Relaxed structures from a DFT study of these cases:
- a Ga dangling bond (backed by two As and one O) with Si in place of the Ga near the interface of Al2O3 on cation-terminated In0.5Ga0.5As(001)
- a Ga dangling bond (backed by two As and one O) near the interface of Al2O3 on cation-terminated In0.5Ga0.5As(001)

They can include metastable forms and reference structures, such as a clean host or a free molecule. Learned potentials proposed many of the starting structures, and made any amorphous part.

A periodic cell (Al58As48Ga27HIn28O98Si), relaxed in HSE06:
261
Lattice="11.849 0 0 0 11.7451 0 0.4268 0.5867 31.418" pbc="T T T"
Ga 9.042 3.005 0.042
In 6.509 5.613 0.037
In 0.495 0.206 0.089
Si 3.221 3.033 0.232
O 7.888 10.649 0.162
In 11.32 6.718 0.332
In 6.104 0.151 0.431
Ga 2.924 9.19 0.94
Ga 8.966 9.331 0.888
As 4.449 4.699 1.596
As 10.248 4.677 1.596
As 7.629 1.81 1.726
As 1.787 1.76 1.811
As 7.551 7.469 1.754
As 1.527 7.478 1.854
As 10.598 10.8 1.904
As 4.479 10.644 2.025
In 0.078 3.258 3.09
Ga 9.044 0.376 3.237
In 5.983 3.262 3.166
Ga 3.111 6.088 3.208
Ga 8.933 6.067 3.231
In 6.038 8.97 3.305
Ga 3.031 0.36 3.394
In 0.1 9.133 3.359
As 7.669 10.545 4.647
As 10.355 1.863 4.705
As 1.703 4.638 4.652
As 7.574 4.656 4.727
As 4.36 7.61 4.744
As 10.323 7.573 4.693
As 4.481 1.797 4.754
As 1.715 10.569 4.811
In 0.127 6.136 6.133
In 6.068 0.25 6.151
In 11.915 0.335 6.166
Ga 3.059 3.222 6.18
Ga 8.972 3.24 6.199
In 6.003 6.156 6.179
Ga 3.064 9.102 6.245
Ga 8.984 9.077 6.152
As 10.365 4.698 7.64
As 7.604 7.637 7.638
As 10.343 10.56 7.618
As 7.624 1.74 7.652
As 1.688 1.764 7.651
As 4.417 4.686 7.651
As 1.68 7.614 7.655
As 4.456 10.571 7.663
Ga 3.063 0.292 9.101
Ga 8.99 0.268 9.104
In 6.021 3.216 9.106
In 11.937 3.221 9.123
Ga 3.055 6.149 9.103
Ga 8.992 6.169 9.084
In 6.019 9.088 9.134
In 11.921 9.092 9.097
As 10.357 1.728 10.588
As 4.424 1.756 10.578
As 1.673 4.717 10.577
As 7.626 4.708 10.558
As 4.432 7.585 10.584
As 10.353 7.606 10.583
As 1.669 10.567 10.553
As 7.625 10.551 10.585
In 6.058 0.316 12.031
Ga 3.042 3.243 12.001
Ga 8.996 3.24 12.012
Ga 3.013 9.055 11.973
Ga 8.97 9.053 12.035
In 11.946 0.265 12.077
In 6.055 6.153 12.078
In 11.948 6.163 12.088
As 4.408 10.52 13.36
As 1.663 1.83 13.487
As 7.632 1.825 13.496
As 4.424 4.668 13.493
As 10.369 4.659 13.544
As 10.325 10.498 13.502
As 7.656 7.599 13.582
As 1.672 7.661 13.558
Ga 3.085 0.285 14.751
Ga 8.995 0.302 14.888
Ga 3.061 6.134 14.936
In 5.99 9.149 14.893
In 5.974 3.207 15.007
In 11.941 3.238 15.092
Ga 9.025 6.077 15.062
In 11.815 9.011 15.063
As 1.614 10.714 16.209
As 4.51 1.49 16.338
As 7.463 10.769 16.307
As 4.508 7.575 16.381
As 10.374 1.611 16.48
As 7.645 4.557 16.523
As 1.769 4.723 16.491
As 10.393 7.449 16.674
Ga 2.905 9.063 17.41
Ga 8.758 9.109 17.494
Ga 3.073 2.926 17.633
In 6.418 6.451 17.796
In 0.425 0.516 17.984
Ga 8.877 2.838 17.996
O 1.533 8.014 18.158
In 6.1 0.402 18.267
In 0.498 6.204 18.301
O 7.382 8.164 18.392
O 1.624 2.135 18.586
O 7.857 1.508 18.917
O 4.343 3.349 18.947
H 9.649 3.718 19.022
O 2.836 10.03 19.088
O 8.764 10.158 19.115
O 3.382 6.032 19.519
O 4.368 0.713 19.592
Al 1.377 9 19.589
O 5.748 10.261 19.674
O 0.729 4.627 19.761
Al 4.589 4.852 19.795
O 6.083 5.836 19.788
Al 7.235 9.301 19.756
O 11.53 9.345 19.849
O 11.674 11.765 19.904
Al 1.173 2.966 20.073
Al 10.212 10.635 20.111
Al 4.065 10.802 20.137
O 11.809 6.963 20.46
Al 4.403 2.264 20.562
Al 8.053 1.488 20.732
O 11.499 2.497 20.844
O 6.308 2.226 20.889
O 2.294 8.335 20.947
Al 3.114 6.822 21
O 9.613 0.489 21.088
O 2.628 2.943 21.081
Al 0.475 5.519 21.241
O 7.215 8.213 21.195
Al 11.034 8.341 21.334
O 4.777 4.037 21.38
Al 6.226 6.713 21.355
O 9.614 9.538 21.401
O 8.606 3.101 21.496
Al 11.469 0.815 21.575
O 3.208 10.644 21.79
Al 6.75 3.702 21.899
O 7.391 11.949 21.901
Al 10.33 3.282 21.96
O 2.14 5.668 21.992
O 4.577 6.919 21.98
O 4.341 1.217 22.155
O 10.979 4.917 22.232
O 1.27 0.944 22.372
Al 3.101 4.089 22.428
O 6.96 5.447 22.361
O 9.919 7.389 22.462
Al 8.522 8.551 22.487
O 0.365 9.032 22.523
Al 2.181 9.266 22.464
Al 6.025 1.111 22.572
Al 9.033 11.487 22.778
Al 2.901 12.141 22.788
O 10.918 11.431 22.975
O 11.037 2.384 23.309
O 6.559 2.707 23.341
Al 10.282 6.027 23.488
O 1.637 3.75 23.587
O 2.93 8.116 23.609
O 4.179 4.751 23.715
O 8.583 9.964 23.652
Al 1.039 2.073 23.777
Al 3.854 6.571 23.784
O 7.655 7.682 23.838
Al 11.819 10.207 23.806
O 8.915 1.151 23.923
Al 7.278 5.99 24.061
O 1.794 10.314 24.066
O 6.228 0.47 24.329
O 2.821 1.284 24.34
O 8.964 5.179 24.269
O 11.746 6.361 24.448
Al 7.41 1.769 24.537
Al 1.192 5.121 24.672
O 5.323 6.834 24.714
Al 10.334 1.729 24.942
Al 8.212 8.941 25.088
Al 2.401 8.953 25.075
O 12.121 1.474 25.244
O 2.62 6.002 25.189
O 11.02 9.551 25.229
Al 5.058 4.608 25.253
O 6.804 4.778 25.26
O 6.382 9.543 25.372
O 9.49 7.564 25.6
Al 11.393 7.753 25.724
Al 8.562 4.15 25.758
Al 6.129 11.234 25.787
Al 3.718 1.422 25.859
O 10.289 3.408 25.884
Al 5.409 8.174 25.879
O 7.904 2.503 25.991
O 4.578 3.02 26.011
O 1.238 8.316 26.206
O 3.728 8.75 26.201
O 9.785 0.518 26.276
O 1.095 4.329 26.265
O 4.621 11.774 26.48
O 8.601 9.718 26.679
Al 10.294 10.519 26.689
Al 0.732 1.035 26.842
Al 2.627 5.228 26.909
O 4.502 5.362 26.87
O 2.422 1.386 27.119
Al 11.537 3.688 27.146
O 11.127 6.497 27.087
Al 9.359 6.649 27.098
O 6.543 7.507 27.108
O 12.109 11.159 27.057
O 6.999 12.02 27.162
O 8.641 5.072 27.302
Al 8.482 1.297 27.373
Al 2.614 8.129 27.588
Al 4.766 3.618 27.781
O 11.596 2.077 27.897
O 1.925 6.508 27.956
Al 7.622 8.893 28.026
Al 5.561 6.346 28.133
O 3.01 3.959 28.222
O 10.824 9.452 28.202
Al 5.54 11.918 28.333
O 4.846 1.987 28.445
O 4.165 7.586 28.412
O 8.542 2.67 28.507
O 6.138 4.61 28.511
Al 12.131 6.237 28.481
O 8.844 7.51 28.478
O 6.023 9.768 28.453
Al 12.225 10.392 28.607
Al 3.184 1.457 28.735
Al 7.885 4.224 28.748
O 1.936 9.474 28.716
O 12.123 4.481 28.757
O 9.322 12.087 28.812
O 3.839 11.6 29.082
Al 10.695 1.349 29.298
Al 1.777 3.768 29.505
Al 9.967 8.514 29.457
Al 5.205 8.566 29.451
O 8.432 9.571 29.495
O 11.421 7.192 29.709
O 11.887 11.748 29.721
O 1.967 2.039 29.84
O 6.184 7.113 29.753
Al 3.007 10.321 29.842
Al 8.165 11.237 29.826
O 6.588 12.056 29.818
O 8.255 4.725 30.454
O 10.645 2.402 30.698
O 4.163 9.265 30.66
O 2.422 4.499 30.954
O 10.421 8.871 31.168
O 2.191 10.825 31.293

A periodic cell (Al58As48Ga27HIn28O98Si, charge -1, net moment 1 μB), relaxed in HSE06:
261
Lattice="11.849 0 0 0 11.7451 0 0.4268 0.5867 31.418" pbc="T T T"
Ga 9.11 2.983 0.027
In 6.604 5.506 0.019
In 0.435 0.239 0.057
O 7.907 10.658 0.15
Si 3.197 3.118 0.296
In 6.131 0.155 0.431
In 11.303 6.719 0.362
Ga 2.902 9.211 0.947
Ga 8.958 9.334 0.931
As 10.218 4.692 1.626
As 4.345 4.831 1.638
As 7.619 1.858 1.717
As 1.743 1.781 1.8
As 7.491 7.548 1.78
As 1.485 7.524 1.888
As 10.576 10.844 1.917
As 4.464 10.677 2.022
In 0.062 3.29 3.108
In 5.926 3.349 3.097
Ga 9.003 0.411 3.243
Ga 8.872 6.133 3.224
Ga 3.012 6.099 3.271
In 6.029 9.031 3.344
Ga 3.009 0.403 3.38
In 0.065 9.182 3.375
As 4.458 1.858 4.735
As 10.322 1.897 4.716
As 1.623 4.67 4.733
As 7.532 4.688 4.718
As 10.285 7.618 4.71
As 7.634 10.613 4.7
As 4.317 7.658 4.757
As 1.698 10.612 4.82
In 6.024 0.324 6.162
In 11.889 0.372 6.165
Ga 3.032 3.253 6.189
Ga 8.932 3.279 6.194
In 5.966 6.195 6.166
In 11.908 6.185 6.174
Ga 8.951 9.12 6.165
Ga 3.042 9.141 6.258
As 7.572 7.665 7.649
As 10.322 10.597 7.635
As 1.664 1.792 7.668
As 7.594 1.787 7.675
As 4.393 4.722 7.662
As 10.31 4.731 7.669
As 1.65 7.652 7.675
As 4.427 10.62 7.68
Ga 3.035 0.324 9.117
Ga 8.965 0.305 9.109
In 5.995 3.262 9.122
In 11.91 3.256 9.121
Ga 3.029 6.182 9.107
Ga 8.949 6.202 9.104
In 5.993 9.126 9.131
In 11.897 9.13 9.111
As 4.402 1.791 10.594
As 10.337 1.761 10.6
As 1.65 4.745 10.586
As 7.598 4.74 10.592
As 4.41 7.619 10.593
As 10.328 7.638 10.597
As 1.647 10.596 10.577
As 7.605 10.58 10.595
In 6.04 0.346 12.035
Ga 3.02 3.272 12.009
Ga 8.979 3.268 12.024
Ga 2.994 9.081 11.983
Ga 8.95 9.085 12.044
In 11.923 0.297 12.087
In 6.028 6.191 12.091
In 11.926 6.192 12.091
As 4.394 10.545 13.37
As 7.62 1.846 13.509
As 1.648 1.855 13.501
As 4.405 4.696 13.505
As 10.308 10.526 13.518
As 10.357 4.684 13.558
As 7.642 7.626 13.597
As 1.656 7.682 13.569
Ga 3.071 0.306 14.759
Ga 8.984 0.329 14.904
Ga 3.045 6.156 14.945
In 5.978 9.175 14.9
In 5.962 3.232 15.007
In 11.93 3.261 15.101
Ga 9.013 6.101 15.07
In 11.801 9.031 15.068
As 1.605 10.729 16.22
As 4.511 1.503 16.337
As 7.462 10.78 16.322
As 4.502 7.594 16.386
As 10.373 1.631 16.496
As 7.635 4.573 16.53
As 1.765 4.736 16.502
As 10.391 7.463 16.684
Ga 2.898 9.076 17.413
Ga 8.761 9.119 17.505
Ga 3.077 2.935 17.632
In 6.41 6.467 17.798
In 0.419 0.525 18
Ga 8.874 2.858 18.003
O 1.537 8.017 18.167
In 6.105 0.413 18.266
In 0.495 6.21 18.311
O 7.384 8.172 18.4
O 1.635 2.138 18.587
O 7.87 1.511 18.918
O 4.352 3.347 18.949
H 9.632 3.748 19.03
O 2.84 10.032 19.097
O 8.775 10.159 19.13
O 3.398 6.029 19.527
O 4.376 0.707 19.59
Al 1.387 9 19.6
O 5.752 10.253 19.689
O 0.749 4.628 19.766
Al 4.604 4.847 19.799
O 6.093 5.836 19.789
Al 7.242 9.304 19.768
O 11.539 9.339 19.859
O 11.689 11.76 19.922
Al 1.187 2.965 20.075
Al 10.227 10.634 20.125
Al 4.075 10.797 20.143
O 11.82 6.956 20.467
Al 4.413 2.257 20.562
Al 8.067 1.476 20.732
O 11.508 2.494 20.826
O 6.32 2.212 20.885
Al 3.131 6.818 21.009
O 2.307 8.328 20.953
O 9.627 0.484 21.096
O 2.642 2.937 21.084
Al 0.494 5.514 21.248
O 7.23 8.207 21.2
Al 11.046 8.335 21.342
O 4.793 4.026 21.38
Al 6.24 6.707 21.359
O 9.626 9.537 21.416
O 8.618 3.091 21.493
Al 11.477 0.824 21.602
O 3.227 10.628 21.797
Al 6.761 3.687 21.899
O 7.401 11.925 21.886
Al 10.344 3.274 21.95
O 2.158 5.662 21.997
O 4.593 6.913 21.987
O 4.355 1.201 22.147
O 10.999 4.904 22.234
O 1.292 0.929 22.368
Al 3.115 4.08 22.434
O 6.973 5.432 22.353
O 9.934 7.379 22.463
Al 8.534 8.538 22.494
O 0.379 9.021 22.529
Al 2.194 9.254 22.474
Al 6.039 1.09 22.563
Al 9.043 11.463 22.777
Al 2.919 12.126 22.789
O 10.928 11.412 22.987
O 11.062 2.333 23.269
O 6.572 2.684 23.334
Al 10.304 6.018 23.491
O 1.649 3.737 23.587
O 2.94 8.1 23.616
O 4.194 4.738 23.716
O 8.586 9.946 23.661
Al 1.074 2.053 23.779
Al 3.864 6.556 23.796
O 7.665 7.658 23.834
Al 11.833 10.191 23.819
O 8.921 1.141 23.905
Al 7.304 5.964 24.052
O 1.81 10.302 24.07
O 8.983 5.149 24.237
O 2.841 1.281 24.333
O 6.241 12.187 24.311
O 11.771 6.342 24.447
Al 7.415 1.745 24.534
Al 1.214 5.102 24.686
O 5.329 6.807 24.731
Al 10.36 1.688 24.915
Al 2.417 8.943 25.084
Al 8.216 8.912 25.096
O 12.142 1.434 25.227
O 6.828 4.752 25.242
O 2.645 5.979 25.203
O 11.032 9.52 25.231
Al 5.078 4.609 25.261
O 6.386 9.514 25.365
O 9.51 7.526 25.583
Al 8.597 4.114 25.72
Al 11.415 7.731 25.73
O 10.322 3.373 25.829
Al 6.127 11.205 25.77
Al 3.733 1.414 25.861
Al 5.416 8.149 25.899
O 7.916 2.478 25.986
O 4.597 3.009 26.004
O 1.256 8.295 26.206
O 3.741 8.739 26.205
O 9.802 12.213 26.233
O 1.116 4.304 26.268
O 4.62 11.748 26.453
O 8.609 9.679 26.684
Al 10.304 10.481 26.701
Al 0.744 1.005 26.837
Al 2.65 5.208 26.93
O 4.535 5.341 26.891
O 12.118 11.128 27.049
O 2.433 1.371 27.111
Al 11.544 3.664 27.133
O 11.153 6.485 27.09
Al 9.384 6.623 27.092
O 6.576 7.478 27.096
O 7.002 11.991 27.135
Al 8.513 1.224 27.332
O 8.702 5.028 27.253
Al 2.629 8.111 27.6
Al 4.806 3.594 27.783
O 11.6 2.052 27.868
O 1.934 6.489 27.965
Al 7.627 8.846 28.038
Al 5.617 6.313 28.149
O 3.041 3.94 28.231
O 10.83 9.423 28.21
Al 5.552 11.873 28.331
O 4.865 1.956 28.428
O 8.737 2.6 28.442
O 4.185 7.564 28.399
O 6.021 9.743 28.45
O 6.23 4.548 28.467
Al 12.139 6.218 28.501
O 8.865 7.477 28.47
Al 12.225 10.378 28.614
Al 3.199 1.442 28.732
Al 7.997 4.138 28.689
O 12.134 4.456 28.745
O 1.941 9.459 28.716
O 9.326 11.998 28.766
O 3.848 11.577 29.066
Al 10.642 1.355 29.255
Al 1.793 3.754 29.508
Al 5.208 8.534 29.467
Al 9.97 8.486 29.476
O 8.421 9.524 29.506
O 6.206 7.091 29.734
O 11.429 7.179 29.726
O 11.868 11.748 29.692
O 1.98 2.027 29.828
Al 3.006 10.314 29.845
Al 8.169 11.195 29.824
O 6.605 12.041 29.805
O 8.468 4.626 30.319
O 10.701 2.329 30.718
O 4.155 9.252 30.664
O 2.384 4.523 30.954
O 10.406 8.867 31.188
O 2.18 10.845 31.28

A periodic cell (Al58As48Ga27HIn28O98Si, charge -2), relaxed in HSE06:
261
Lattice="11.849 0 0 0 11.7451 0 0.4268 0.5867 31.418" pbc="T T T"
In 0.38 0.262 0.025
Ga 9.186 2.975 0.016
In 6.67 5.325 0.004
O 7.917 10.658 0.142
In 6.15 0.152 0.432
Si 3.168 3.222 0.36
In 11.289 6.716 0.387
Ga 2.884 9.22 0.951
Ga 8.933 9.32 0.968
As 7.601 1.91 1.693
As 10.191 4.706 1.656
As 4.224 4.986 1.688
As 1.702 1.801 1.784
As 7.411 7.591 1.785
As 1.438 7.565 1.922
As 10.543 10.873 1.919
As 4.447 10.7 2.022
In 5.868 3.452 3.005
In 11.889 3.307 3.12
Ga 8.954 0.44 3.233
Ga 8.804 6.192 3.213
Ga 2.885 6.096 3.346
Ga 2.986 0.442 3.364
In 6.015 9.068 3.373
In 11.874 9.232 3.388
As 4.435 1.923 4.704
As 10.279 1.917 4.721
As 7.487 4.715 4.705
As 10.242 7.659 4.721
As 7.593 10.669 4.737
As 1.526 4.684 4.819
As 4.263 7.692 4.766
As 1.678 10.652 4.827
In 5.923 6.227 6.149
In 5.972 0.389 6.158
In 11.856 0.403 6.161
Ga 3.003 3.274 6.194
Ga 8.886 3.308 6.182
In 11.83 6.231 6.214
Ga 8.912 9.159 6.172
Ga 3.016 9.176 6.265
As 10.295 10.628 7.647
As 1.635 1.813 7.681
As 7.557 1.822 7.69
As 4.365 4.75 7.67
As 10.249 4.756 7.694
As 1.617 7.685 7.689
As 7.534 7.687 7.654
As 4.396 10.662 7.69
Ga 8.935 0.336 9.109
Ga 3.002 0.351 9.128
In 5.965 3.299 9.131
In 11.878 3.286 9.115
Ga 2.999 6.209 9.106
Ga 8.9 6.228 9.118
In 5.963 9.158 9.123
In 11.867 9.161 9.119
As 4.377 1.818 10.605
As 10.312 1.789 10.607
As 1.623 4.767 10.592
As 7.566 4.765 10.62
As 4.385 7.647 10.596
As 10.299 7.663 10.606
As 1.621 10.619 10.595
As 7.581 10.602 10.601
In 6.018 0.37 12.034
Ga 2.995 3.296 12.013
Ga 8.959 3.291 12.032
Ga 2.972 9.102 11.988
Ga 8.926 9.109 12.049
In 11.897 0.324 12.091
In 5.997 6.224 12.1
In 11.901 6.215 12.091
As 4.378 10.563 13.376
As 1.63 1.873 13.51
As 7.604 1.861 13.517
As 4.383 4.717 13.514
As 10.288 10.547 13.528
As 10.341 4.702 13.568
As 7.626 7.646 13.608
As 1.638 7.697 13.577
Ga 3.054 0.323 14.762
Ga 8.971 0.351 14.914
In 5.964 9.197 14.903
In 5.947 3.251 15.004
Ga 3.027 6.173 14.952
In 11.919 3.28 15.107
Ga 8.998 6.118 15.076
In 11.786 9.048 15.069
As 1.593 10.741 16.227
As 4.508 1.512 16.335
As 7.458 10.789 16.333
As 4.494 7.609 16.388
As 10.369 1.647 16.506
As 7.622 4.584 16.534
As 1.759 4.746 16.513
As 10.386 7.472 16.69
Ga 2.892 9.088 17.413
Ga 8.761 9.127 17.511
Ga 3.08 2.942 17.632
In 6.401 6.481 17.798
In 0.413 0.533 18.01
Ga 8.871 2.875 18.008
O 1.54 8.02 18.171
In 6.109 0.423 18.264
In 0.488 6.217 18.318
O 7.386 8.178 18.405
O 1.644 2.138 18.588
O 7.882 1.514 18.919
O 4.361 3.344 18.949
H 9.623 3.774 19.034
O 2.843 10.036 19.101
O 8.784 10.159 19.141
O 3.414 6.025 19.53
O 4.383 0.703 19.586
Al 1.397 8.999 19.607
O 5.756 10.245 19.7
O 0.766 4.627 19.77
Al 4.618 4.841 19.801
O 6.104 5.835 19.789
Al 7.25 9.306 19.777
O 11.547 9.333 19.865
O 11.701 11.756 19.933
Al 1.198 2.964 20.077
Al 10.24 10.632 20.135
Al 4.085 10.792 20.146
O 11.831 6.95 20.472
Al 4.424 2.251 20.562
Al 8.081 1.466 20.732
O 11.517 2.491 20.813
O 6.332 2.201 20.882
Al 3.146 6.812 21.013
O 2.319 8.32 20.954
O 9.64 0.478 21.103
O 2.654 2.931 21.084
O 7.245 8.199 21.202
Al 0.51 5.508 21.253
Al 11.058 8.331 21.348
O 4.808 4.015 21.379
Al 6.254 6.7 21.361
O 9.637 9.533 21.423
O 8.631 3.082 21.49
Al 11.485 0.83 21.623
O 3.243 10.615 21.801
Al 10.357 3.268 21.945
Al 6.773 3.672 21.899
O 7.412 11.906 21.875
O 2.174 5.654 21.999
O 4.609 6.907 21.99
O 4.368 1.187 22.14
O 11.017 4.894 22.235
O 6.986 5.418 22.345
O 1.312 0.916 22.364
Al 3.13 4.071 22.438
O 9.95 7.37 22.463
Al 8.547 8.526 22.499
O 0.393 9.013 22.531
Al 2.207 9.244 22.479
Al 6.053 1.073 22.558
Al 9.052 11.444 22.779
Al 2.936 12.112 22.79
O 10.937 11.396 22.996
O 11.083 2.294 23.239
O 6.585 2.665 23.33
Al 10.325 6.013 23.497
O 1.662 3.726 23.585
O 2.95 8.084 23.617
O 4.211 4.725 23.714
O 8.593 9.929 23.667
Al 1.105 2.036 23.781
Al 3.877 6.543 23.804
O 7.677 7.637 23.828
Al 11.846 10.178 23.829
O 8.927 1.132 23.894
Al 7.326 5.943 24.044
O 1.826 10.293 24.07
O 9.002 5.121 24.206
O 2.861 1.278 24.327
O 6.253 12.164 24.297
O 11.799 6.325 24.444
Al 7.421 1.725 24.537
Al 1.24 5.086 24.697
O 5.34 6.783 24.74
Al 10.384 1.653 24.896
Al 2.434 8.934 25.087
Al 8.222 8.886 25.101
O 12.164 1.398 25.212
O 6.853 4.726 25.224
O 2.674 5.96 25.215
O 11.045 9.492 25.23
Al 5.098 4.605 25.267
O 6.392 9.488 25.35
O 9.534 7.489 25.563
Al 8.63 4.083 25.684
Al 11.44 7.712 25.733
O 10.355 3.343 25.785
Al 6.126 11.177 25.754
Al 3.749 1.406 25.863
Al 5.426 8.129 25.912
O 7.933 2.455 25.988
O 4.62 2.998 25.997
O 1.276 8.277 26.2
O 3.756 8.733 26.2
O 9.818 12.169 26.2
O 1.143 4.281 26.268
O 4.62 11.722 26.427
O 8.619 9.641 26.686
Al 10.314 10.445 26.712
Al 0.759 0.977 26.834
O 4.576 5.319 26.908
Al 2.68 5.191 26.95
O 12.13 11.098 27.037
O 2.446 1.357 27.105
Al 11.561 3.646 27.122
O 11.183 6.473 27.091
Al 9.414 6.598 27.084
O 6.613 7.453 27.07
O 7.005 11.966 27.108
O 8.763 4.988 27.207
Al 8.536 1.157 27.3
Al 2.644 8.097 27.606
O 11.615 2.033 27.841
Al 4.853 3.572 27.788
O 1.948 6.473 27.968
Al 7.631 8.798 28.051
O 3.079 3.925 28.24
Al 5.677 6.291 28.155
O 10.839 9.399 28.216
Al 5.565 11.822 28.331
O 4.885 1.925 28.412
O 8.892 2.526 28.398
O 6.321 4.494 28.434
O 4.205 7.551 28.377
O 6.02 9.729 28.437
Al 12.153 6.201 28.518
O 8.891 7.449 28.457
Al 8.11 4.072 28.643
Al 12.226 10.368 28.617
Al 3.216 1.428 28.73
O 12.154 4.435 28.733
O 1.946 9.446 28.71
O 9.325 11.925 28.729
O 3.857 11.556 29.054
Al 10.584 1.378 29.205
Al 1.815 3.744 29.512
Al 5.216 8.507 29.474
Al 9.975 8.46 29.49
O 8.416 9.483 29.512
O 6.246 7.092 29.694
O 11.447 7.173 29.739
O 11.853 11.75 29.658
O 2 2.02 29.821
Al 3.006 10.303 29.846
Al 8.176 11.156 29.822
O 6.622 12.023 29.792
O 8.738 4.568 30.175
O 10.749 2.269 30.724
O 4.151 9.238 30.662
O 2.343 4.557 30.953
O 10.385 8.854 31.206
O 2.17 10.852 31.266
